DFT results

r2SCAN gives MoWCrC2 (R3m, #160) a calculated band gap of 0.0 eV.
PBE gives a 2D form of GeSnSe4 (same cell size and shape as HfSnSe4) an electron affinity of 5.4 eV.
PBEsol predicts that MnFeO2 (C2/m, #12) has a mean distance from the Mn site to its 6 nearest neighbours of 2.161 Å.
PBE gives CoAg3Cu2 (P4mm) (at 4.5 GPa) a lattice constant a of 2.773 Å, a lattice constant c of 11.10 Å, a density of 9.913 g/cm³, a mean distance to the nearest neighbour of 2.604 Å, a shortest distance from Co to its first shell of neighbours of 2.470 Å and a change in volume of -3.541 %.
optB88-vdW gives CuInNCl (R3m) an energy of formation of -0.2 eV/atom.
SevenNet-0 (machine-learned potential) gives ZnLi2Ge (Cmcm, #63) a bulk modulus of 34 GPa.
r2SCAN gives InP3O9 (Cc, #9) (under biaxial strain of +1.6% in the (001) plane) (remark: doubtful) a hole mass (harmonic mean over directions) of 7.248 m_e.
HSE06 predicts that GeSnSSe (R3m, #160) (under biaxial strain of +1% in the (0001) plane) has a calculated smallest direct gap of 0.320 eV.
PBEsol predicts that TiCdSb2 (P3m1, #156) (same cell size and shape as CdZrSb2) has a mean Fermi velocity of 2.136 10⁵ m/s.
PBE predicts that SiO2 (Pna21, #33) (+3% [001] uniaxial strain, lateral dimensions fixed) has a mean electron mass of 0.56 m_e. Measurements on SiO2 (amorphous) find an electron mass of 0.5 m_e (film, tunnelling effective mass, thermally grown thin oxide, Fowler-Nordheim tunnelling).
PBE predicts that NiTiSi2 (P4/mmm, #123) (uniaxial [001] strain of +2.4%) has a density of states within about 0.2 eV of the Fermi level of 0.504 states/eV per atom, a mean Fermi velocity of 4.116 10⁵ m/s, an energy relative to the unstrained cell of 4.423 meV/atom and a uniaxial stress, positive in tension of 4.540 GPa.
MACE-MPA-0 (machine-learned potential) gives B3AlN2P2 (P3m1, #156) a bulk modulus of 175 GPa.